Calculated properties

crystal; symmetry; system; functional; remark; result
non-crystalline In–Ga–Zn oxide with [In]:[Ga]:[Zn] = 2:1:3; -; "Zn atom (neighbours O at 1.96, 1.97, 2.02 and 2.06 Å; nearest metal Zn at 2.67 Å), defect-free, quenched sample 3"; LAK ΔSCF on r2SCAN geometries; "not checked against measurements; a learned potential made the glass"; Zn 2p core-level binding energy shift relative to the Zn average in the defect-free film 0.37 eV
cubic Rh; Fm-3m; under a constant hydrostatic pressure of 4 GPa, in tension along [111], other stresses relaxed, stress and strain counted from the hydrostatic state; r2SCAN meta-GGA; "not checked against measurements; run without spin, though a magnetic state lies lower at the highest stress; approximate; only a few wavevectors were tested"; "ideal strength (true stress, limited by phonon instability) 32.6 GPa; tensile ε_eng at instability onset 9.2 %"
nitrogen incorporated in place of oxygen in an amorphous Ga-Zn-O network (Ga-to-Zn ratio of 2 to 1); -; mean over 7 sites with 2 Ga + 1 Zn around the replaced O; HSE06 hybrid DFT; "a learned potential made the glass; not checked against measurements, and a related check on crystals missed"; energy of the oxygen vacancy filling reaction with half a molecule of N2 (defect charge 0 unfilled and -1 filled, Fermi level at the conduction band minimum, negative if favoured) -0.20 eV
gaseous GaMe2Cl; -; name: chlorodimethylgallium; binary-encounter-Bethe (BEB) theory on Hartree-Fock orbitals with an ωB97M-V threshold; this method missed its lab check; peak electron-impact total ionization cross section (TICS) 11.9 Å²
amorphous Si3N4 with 4.3 NH2 and 4.3 NH per nm²; -; band of the antisymmetric N-H stretch of weakly hydrogen-bonded NH2 bonded to Si (one mode per cell) at the reacting site after the step N-H* + SiMe3(NMe2) → N-SiMe3* + HNMe2, 1.2 nm² cell; r2SCAN+rVV10; "such values missed their lab check in r2SCAN+rVV10; one small patch, and a learned potential made the glass; the product may have lower forms; rough for a hydrogen-bonded group"; 0→1 transition wavenumber (Morse oscillator estimate) 3367 cm^-1
CH2CHCC adsorbed on the Si/Ti-terminated Ti5Si3(0001) surface; -; -; r2SCAN+rVV10//rev-vdW-DF2; "the same calculation in rev-vdW-DF2 missed its lab check; run without spin, with rev-vdW-DF2's change with spin added; the program warned about an electronic state"; formation energy with CH4(g) and H2(g) as reference states 3.66 eV
Zn-substituted AlAs (F-43m, 1.56% Zn occupancy on the Al site, 3.4×10²⁰ cm⁻³); -; periodic array of neutral dopants, at the undoped r2SCAN lattice, no spin-orbit coupling; TASK on r2SCAN geometries; the same calculation in HSE06 missed its lab check; "hole conductivity effective mass 0.592 m0; intraband plasma frequency 0.892 eV"
amorphous In-Zn-O with In:Zn = 2:1; -; "O atom (bonded to 2 In and 1 Zn; to 3 In and 1 Zn without the defect; 3.10 Å from the defect) at an O vacancy (charge +2; the missing O was bonded to 3 In; nearest metals In at 2.3 Å, In at 2.7 Å, In at 2.8 Å, Zn at 2.9 Å and Zn at 3.0 Å)"; r2SCAN meta-GGA; "not checked against measurements; a learned potential made the glass; includes a lasting rearrangement of the glass; without the cell's charged background, about 0.2 eV higher per unit of positive charge; with the core hole its sign may differ"; "O 1s XPS binding energy shift (initial-state approximation) referenced to the mean of all O sites in the defect-free film 0.22 eV; initial-state O 1s core-level shift (CLS) from the same atom's binding energy in the pristine structure 0.31 eV"